DFT results

Co3Ni2Cu2 (#160) was studied in r²SCAN, where its formation energy equals 0.04 eV per atom.